First-principles data

At the r2SCAN with a full core hole level, an O atom (neighbours Ga at 1.82 Å (which has 4 O), Ga at 1.97 Å (6 O), Ga at 1.98 Å (5 O)) in amorphous Ga2O3 (defect-free, quenched sample 5, 1 eV broadening, energy scale calibrated to ZnO's measured peak) (remark: such values missed their lab check; a learned potential made the glass) shows an O K-edge XANES onset energy at σ = 0.25 Mb of 532.56 eV, an E_centroid (O K-edge XAS, 528–548 eV) of 538.91 eV, a photon energy of the 1st of 4 absorption maxima at the oxygen K edge of 534.9 eV, an O K-edge absorption peak energy (2nd of 4 peaks) of 539.6 eV, a position of the 3rd of 4 oxygen K-edge X-ray absorption peaks of 541.8 eV and an O K-edge XAS peak position (4th of 4 peaks) of 546.8 eV.
According to LAK with a full core hole on r2SCAN geometries, an O atom (of a hydroxyl; neighbours Ga at 1.94 Å (which has 5 O), In at 2.31 Å (6 O); H at 0.968 Å; 0.97 Å from the defect) at interstitial H (charge +1; as a hydroxyl; nearest metals Ga at 2.4 Å, Ga at 2.6 Å, In at 2.8 Å, In at 3.1 Å and Zn at 3.3 Å) in low-density amorphous structure of InGaZnO4 at 5.24 grams per cubic centimetre (1 eV broadening applied, energy calibrant: measured ZnO peak) (remark: such values missed their lab check; a learned potential made the glass; includes a lasting rearrangement of the glass) has an O K-edge XANES onset energy at σ = 0.25 Mb of 533.16 eV, an E_centroid (O K-edge XAS, 528–548 eV) of 539.24 eV, a photon energy of the 1st of 4 absorption maxima at the oxygen K edge of 535.1 eV, an O K-edge absorption peak energy (2nd of 4 peaks) of 537.6 eV, a position of the 3rd of 4 oxygen K-edge X-ray absorption peaks of 540.7 eV and an O K-edge XAS peak position (4th of 4 peaks) of 545.3 eV.
At the r2SCAN with half a core hole level, an O atom (neighbours Ga at 1.82 Å (which has 4 O), Ga at 1.95 Å (5 O), In at 2.12 Å (6 O)) in amorphous In-Ga-Zn oxide (In:Ga:Zn = 1:3:6) (defect-free, quenched sample 6, 1 eV broadening, energy scale calibrated to ZnO's measured peak) (remark: such values missed their lab check; a learned potential made the glass) shows an O K-edge XANES onset energy at σ = 0.25 Mb of 532.46 eV, an E_centroid (O K-edge XAS, 528–548 eV) of 539.11 eV, a photon energy of the 1st of 3 absorption maxima at the oxygen K edge of 535.1 eV, an O K-edge absorption peak energy (2nd of 3 peaks) of 539.7 eV and a position of the 3rd of 3 oxygen K-edge X-ray absorption peaks of 543.3 eV.
According to r2SCAN with half a core hole, an O atom (neighbours Zn at 1.94 Å (which has 4 O), Zn at 1.97 Å (4 O), Zn at 2.07 Å (4 O), In at 2.14 Å (6 O)) in In-Zn-O in the amorphous phase (In:Zn at. ratio 1:2) (defect-free, melt-quenched sample 2, broadened by 1 eV, energy scale aligned to the experimental peak of ZnO) (remark: such values missed their lab check; a learned potential made the glass) has an O K-edge XANES onset energy at σ = 0.25 Mb of 532.26 eV, an E_centroid (O K-edge XAS, 528–548 eV) of 538.60 eV, a photon energy of the 1st of 4 absorption maxima at the oxygen K edge of 534.3 eV, an O K-edge absorption peak energy (2nd of 4 peaks) of 535.5 eV, a position of the 3rd of 4 oxygen K-edge X-ray absorption peaks of 537.3 eV and an O K-edge XAS peak position (4th of 4 peaks) of 546.0 eV.
According to r2SCAN with a full core hole, an O atom (neighbours Zn at 2.07 Å (which has 4 O), Zn at 2.07 Å (4 O), In at 2.10 Å (5 O), In at 2.11 Å (6 O)) in In-Zn-O in the amorphous phase (In:Zn at. ratio 2:1) (defect-free, melt-quenched sample 2, broadened by 1 eV, energy scale aligned to the experimental peak of ZnO) (remark: such values missed their lab check; a learned potential made the glass) has an O K-edge XANES onset energy at σ = 0.25 Mb of 531.23 eV, an E_centroid (O K-edge XAS, 528–548 eV) of 538.70 eV, a photon energy of the 1st of 4 absorption maxima at the oxygen K edge of 533.0 eV, an O K-edge absorption peak energy (2nd of 4 peaks) of 537.2 eV, a position of the 3rd of 4 oxygen K-edge X-ray absorption peaks of 539.1 eV and an O K-edge XAS peak position (4th of 4 peaks) of 544.4 eV.
At the LAK with a full core hole on r2SCAN geometries level, an O atom (neighbours Zn at 1.91 Å (which has 4 O), In at 2.06 Å (5 O), In at 2.14 Å (4 O); 3.15 Å from the defect) at an O vacancy (charge 0; the missing O was bonded to 1 In and 3 Zn; nearest metals In at 1.4 Å, Zn at 1.9 Å, Zn at 2.0 Å, Zn at 2.2 Å and Zn at 3.2 Å) in amorphous 2:1:3 indium-gallium-zinc oxide (1 eV broadening applied, energy calibrant: measured ZnO peak) (remark: such values missed their lab check; a learned potential made the glass) shows an O K-edge XANES onset energy at σ = 0.25 Mb of 531.29 eV, an E_centroid (O K-edge XAS, 528–548 eV) of 538.19 eV, a photon energy of the 1st of 4 absorption maxima at the oxygen K edge of 533.0 eV, an O K-edge absorption peak energy (2nd of 4 peaks) of 536.9 eV, a position of the 3rd of 4 oxygen K-edge X-ray absorption peaks of 540.5 eV and an O K-edge XAS peak position (4th of 4 peaks) of 544.3 eV.
According to r2SCAN with half a core hole, an O atom (neighbours Zn at 2.05 Å (which has 5 O), Ga at 2.09 Å (5 O), In at 2.23 Å (6 O), In at 2.26 Å (6 O)) in amorphous 3:2:1 indium-gallium-zinc oxide (defect-free, melt-quenched sample 1, broadened by 1 eV, energy scale aligned to the experimental peak of ZnO) (remark: such values missed their lab check; a learned potential made the glass) has an O K-edge XANES onset energy at σ = 0.25 Mb of 531.45 eV, an E_centroid (O K-edge XAS, 528–548 eV) of 538.58 eV, a photon energy of the 1st of 2 absorption maxima at the oxygen K edge of 534.0 eV and an O K-edge absorption peak energy (2nd of 2 peaks) of 538.0 eV.
At the r2SCAN with half a core hole level, an O atom (neighbours Ga at 1.99 Å (which has 5 O), Ga at 2.00 Å (5 O), In at 2.11 Å (5 O)) in amorphous 1:4:1 indium-gallium-zinc oxide (defect-free, melt-quenched sample 8, broadened by 1 eV, energy scale aligned to the experimental peak of ZnO) (remark: such values missed their lab check; a learned potential made the glass) shows an O K-edge XANES onset energy at σ = 0.25 Mb of 531.64 eV, an E_centroid (O K-edge XAS, 528–548 eV) of 538.83 eV, a photon energy of the 1st of 3 absorption maxima at the oxygen K edge of 534.4 eV, an O K-edge absorption peak energy (2nd of 3 peaks) of 538.4 eV and a position of the 3rd of 3 oxygen K-edge X-ray absorption peaks of 541.6 eV.
According to LAK with a full core hole on r2SCAN geometries, an O atom (of a hydroxyl; neighbours Zn at 1.96 Å (which has 4 O), Zn at 1.96 Å (4 O), Zn at 2.19 Å (5 O); H at 0.978 Å; 0.98 Å from the defect) at interstitial H (charge +1; as a hydroxyl; nearest metals Zn at 2.4 Å, Zn at 2.5 Å, Zn at 2.5 Å, In at 2.6 Å and In at 3.0 Å) in amorphous 2:1:2 indium-gallium-zinc oxide (1 eV broadening applied, energy calibrant: measured ZnO peak) (remark: such values missed their lab check; a learned potential made the glass; includes a lasting rearrangement of the glass) has an O K-edge XANES onset energy at σ = 0.25 Mb of 533.77 eV, an E_centroid (O K-edge XAS, 528–548 eV) of 539.52 eV, a photon energy of the 1st of 3 absorption maxima at the oxygen K edge of 536.4 eV, an O K-edge absorption peak energy (2nd of 3 peaks) of 537.9 eV and a position of the 3rd of 3 oxygen K-edge X-ray absorption peaks of 545.4 eV.
According to r2SCAN with a full core hole, an O atom (neighbours Ga at 1.84 Å (which has 4 O), Ga at 1.90 Å (5 O), In at 2.11 Å (5 O); 2.9 Å from the defect) at an O vacancy (charge +2; the missing O was bonded to 2 Ga and 1 Zn; nearest metals Ga at 1.9 Å, Zn at 2.6 Å, Ga at 2.6 Å, Ga at 3.3 Å and Zn at 3.4 Å) in amorphous 1:3:2 indium-gallium-zinc oxide (1 eV broadening applied, energy calibrant: measured ZnO peak) (remark: such values missed their lab check; a learned potential made the glass) has an O K-edge XANES onset energy at σ = 0.25 Mb of 532.22 eV, an E_centroid (O K-edge XAS, 528–548 eV) of 538.64 eV, a photon energy of the 1st of 5 absorption maxima at the oxygen K edge of 533.9 eV, an O K-edge absorption peak energy (2nd of 5 peaks) of 536.5 eV, a position of the 3rd of 5 oxygen K-edge X-ray absorption peaks of 539.8 eV and an O K-edge XAS peak position (4th of 5 peaks) of 542.3 eV.
According to LAK with a full core hole on r2SCAN geometries, an O atom (neighbours Ga at 1.86 Å (which has 5 O), Ga at 1.90 Å (5 O), In at 2.09 Å (5 O)) in amorphous In-Ga oxide (In:Ga = 1:2) (defect-free, quenched sample 8, 1 eV broadening, energy scale calibrated to ZnO's measured peak) (remark: such values missed their lab check; a learned potential made the glass) has an O K-edge XANES onset energy at σ = 0.25 Mb of 532.37 eV, an E_centroid (O K-edge XAS, 528–548 eV) of 538.99 eV, a photon energy of the 1st of 5 absorption maxima at the oxygen K edge of 534.1 eV, an O K-edge absorption peak energy (2nd of 5 peaks) of 537.1 eV, a position of the 3rd of 5 oxygen K-edge X-ray absorption peaks of 540.3 eV and an O K-edge XAS peak position (4th of 5 peaks) of 542.7 eV.
According to LAK with a full core hole on r2SCAN geometries, an O atom (of a hydroxyl; neighbours In at 2.08 Å (which has 5 O), In at 2.32 Å (6 O), In at 2.39 Å (6 O); H at 1.013 Å; 1.01 Å from the defect) at interstitial H (charge +1; as a hydroxyl; nearest metals Zn at 2.5 Å, In at 2.6 Å, In at 2.6 Å, In at 2.7 Å and In at 3.1 Å) in In-Zn-O in the amorphous phase (In:Zn at. ratio 1:1) (1 eV broadening applied, energy calibrant: measured ZnO peak) (remark: such values missed their lab check; a learned potential made the glass; includes a lasting rearrangement of the glass) has an O K-edge XANES onset energy at σ = 0.25 Mb of 532.51 eV, an E_centroid (O K-edge XAS, 528–548 eV) of 539.65 eV, a photon energy of the 1st of 3 absorption maxima at the oxygen K edge of 535.6 eV, an O K-edge absorption peak energy (2nd of 3 peaks) of 540.0 eV and a position of the 3rd of 3 oxygen K-edge X-ray absorption peaks of 541.7 eV.